clean Cu(110) + 5.6 Br/nm², recoil ejection of Br from the surface, single recoil event of 3.989 eV, outermost Br knocked outward at 0° to the surface normal, 2 Br-Cu bonds to the substrate, 0.72 nm² supercell at 0 K / r2SCAN molecular dynamics / change in potential energy ΔU at t = 17.16 fs 0.67 eV / change in potential energy ΔU at t = 37.75 fs 1.64 eV / change in potential energy ΔU at t = 62.96 fs 2.42 eV / change in potential energy ΔU at t = 88.48 fs 2.88 eV / change in potential energy ΔU at t = 123.79 fs 3.16 eV